With r²SCAN+rVV10//rev-vdW-DF2, we obtain for the reaction Ru(EtCp)(dmpd)* → Ru(cyclo[C(CHCH3)CHCHCHCH])(dmpd)* + H* on Ru(10-11) (dmpd: 2,4-dimethylpentadienyl) (remark: this method puts whole depositions too far uphill; close to its periodic image, so may depend on the cell's size) a ΔrE for separately adsorbed species of -3.33 eV. With harmonic transition-state theory on r²SCAN+rVV10//rev-vdW-DF2, we obtain for the reaction MoH((CH3)3CN)2Cl* + H* → Mo((CH3)3CN)2Cl* + H2* on Mo(110) (remark: the same calculation in rev-vdW-DF2 missed its lab check on barriers; a ligand is bound by another atom than usual; probably too high; only an estimate, as no saddle converged; further bonds break past the saddle) a lg(kf/s⁻¹) at 200 °C, site-normalised, unit coverages of -2.4, a lg(kf/s⁻¹) at 300 °C, site-normalised, unit coverages of 0.7 and a lg(kf/s⁻¹) at 400 °C, site-normalised, unit coverages of 2.8. Calculations on the reaction O-H* + Ru(EtCp)(dmpd) → O-Ru(EtCp)* + Hdmpd (Ru(EtCp)(dmpd) = (2,4-dimethylpentadienyl)(ethylcyclopentadienyl)ruthenium) on β-Si3N4(0001) with 6.0 OH and 6.0 NH per nm² (1.50 nm² cell, gas at 10 Pa) with transition-state theory on optB88-vdW//r²SCAN+rVV10 (remark: not checked against measurements; the slab has a lower form) yield an Arrhenius activation energy for desorption of the gaseous product at 250 °C of 1.46 eV and a log10(k_des/s⁻¹) of the gaseous product at 250 °C of 6.9. With rev-vdW-DF2, we obtain for the elementary step cyclo[CH(SiH2)CHCHCHCH]* → cyclo[CH(SiH)CHCHCHCH]* + H* on the Co/Si-terminated CoSi2(110) surface (remark: not checked against measurements) a ΔrE for separately adsorbed species of 0.05 eV. Calculations on hexagonal PbNb3S6 in P63/mcm (relaxed using the r2SCAN functional) with LAK yield a G/A (ballistic) across (0001) of 0.0486 ×10¹⁵ S/m², a G/A (ballistic) across (10-10) of 0.241 ×10¹⁵ S/m², a G/A (ballistic) across (11-20) of 0.242 ×10¹⁵ S/m² and a G/A (ballistic) across (10-11) of 0.228 ×10¹⁵ S/m². Calculations on AlN in the flat-layer P6_3/mmc-type hexagonal structure (planarity imposed), 16.7% of cation sites occupied by Lu (in-plane lattice fixed to that of wurtzite (0001) at -3% biaxial strain, one Al40Lu8N48 special quasirandom structure) with r²SCAN+rVV10 (remark: the same calculation in HSE06 missed its lab check) yield a computed band-gap energy (counting any defect levels) of 3.26 eV. With harmonic transition-state theory on r²SCAN+rVV10//rev-vdW-DF2, we obtain for the CH2N(CH2)NH2* fragmentation step giving CH2NCH2* + NH2* on an Cu(111) slab (remark: the same calculation in rev-vdW-DF2 missed its lab check on barriers) a log10 of the forward rate constant in s⁻¹ at 200 °C of 6.0, a log10 of the forward rate constant in s⁻¹ at 300 °C of 7.5, a log10 of the forward rate constant in s⁻¹ at 400 °C of 8.6 and a log10 of the reverse rate coefficient in s⁻¹ per surface site at 300 °C, for unit coverages of the reacting species of -3.1. Calculations on the reaction Al(CH3)2* + F* + Al(CH3)3(g) → Al(CH3)3* + AlF(CH3)2(g) at a top Al atom (originally bonded to 2 O and 2 F) on a-Al2O3 with an areal fluorine density of 7.2×10¹⁴ cm⁻² (1.11 nm^2 surface supercell) with rev-vdW-DF2//r²SCAN+rVV10 (remark: not checked against measurements; a state may be metastable; one patch of a glass that a learned potential made; the surface is metastable, as it has a lower form) yield a reaction energy of ligand uptake of 1.13 eV. Calculations on SiH2 adsorbed on Co(0001) with rev-vdW-DF2 yield a sum of net atomic Bader charges over the adsorbate of 0.21 e, an adsorption-induced work function change at a coverage of one adsorbate per 0.85 nm² of -0.28 eV and a highest harmonic vibrational frequency of the adsorbate of 2123 cm⁻¹. With LAK on r²SCAN geometries, we obtain for an In atom (bonded to 6 O; 3.87 Å from the defect) at interstitial H (charge -1; as H on metal; nearest metals Ga at 1.8 Å, In at 2.0 Å, Ga at 2.8 Å, Ga at 3.0 Å and Ga at 3.2 Å) in amorphous In-Ga-Zn oxide (In:Ga:Zn = 2:3:1) (remark: such values missed their lab check, which had only other elements; a learned potential made the glass; usually not the lowest form at this charge) a ¹¹⁵In nuclear quadrupole coupling constant (C_Q) of 205 MHz. With ωB97M-V/SMD//B3LYP-D4 with 12 explicit outer waters, we obtain for NH2O⁻ dissolved in water (singlet; ligand, in any protonation state: hydroxylamine) an average combined charge of the outer solvating waters in the intrinsic atomic orbital scheme of -0.54 e. Calculations on an F atom (bonded to Ta; F-Ta 1.88 Å; one of 2 alike) of gaseous tantalum pentafluoride (TaF5) (isolated molecule) with PBEsol ΔSCF on r²SCAN+rVV10 geometries (remark: its lab check passed, but lacked some of these elements) yield a F 1s ionization potential (IP, relative to vacuum, aligned to one experimental line) of 692.55 eV and a F 1s core-level shift with respect to H-bound F in gaseous HF of -1.76 eV.